Simulation summary

formula, system, theory, remark, axial ⁹¹Zr hyperfine coupling b (A∥ = a + 2b) [MHz]
monoclinic O2Zr, "substitutional Cl on the O site neighboring substitutional Y on the Zr site (Cl_{O}–Y_{Zr}), charge -1, spin 1/2, on the O site with 3 Zr at a mean 2.09 Å, about C1 symmetry, nucleus: Zr with 6 O at 2.09 to 2.29 Å and 1 Cl at 2.46 Å, with the most spin", DD-PBE0 on HSE06 geometries, "hardly checked against measurements for such a metal; the orbital term is left out, and may be large; the isotropic part lacks core polarization", 10.0